We ran DD-PBE0 on HSE06 geometries on Fe on Ga's site next to interstitial Be in wurtzite GaN (P63mc) (charge +1, spin 2, about Cs symmetry, nucleus: Ga with 4 N at 1.92 to 1.96 Å, 2.98 Å from the atom with the most spin, mean of 2 alike) and found that its quadrupole coupling eQVzz/h of ⁶⁹Ga is 6.25 MHz and its net spin on the atom (in its Voronoi cell) is 0.010 electrons.